compound, space group, system, functional, remark, result
NaBrCl2, No. 166, -, PET-MAD-S 1.6 (machine-learned potential), doubtful: it relaxed to a cell whose proportions differ from the given one's by over 8%; without LO-TO splitting, maximum zone-center phonon frequency (no LO-TO splitting) 276 1/cm
CsCl-type LiPd, -, "(111) in-plane biaxial strain of +3%, no out-of-plane cell relaxation", r²SCAN, -, D(E) averaged from about 0.2 eV below to about 0.2 eV above E_F 0.287 states/eV per atom; average Fermi velocity 8.699 10⁵ m/s; strain energy 12.81 meV per atom; ⟨σ_∥⟩ (tension positive) 4.962 GPa
Sn2Pb2SSe3, R3m, -, r²SCAN, -, ΔH_f -0.54 eV per atom
MnCrB2, No. 38, same cell size and shape as WCrB2, GGA-PBEsol, -, lowest q = 0 optical phonon frequency ν_opt (minus sign if imaginary) 214.1 1/cm